[EAM (force field)] NiPt2Co (No. 123) (remark: doubtful: the cell and its end members may not have kept one structure): alloy formation enthalpy from the Pm-3m parent compounds Ni3Co and Pt3Co = -87.63 meV per atom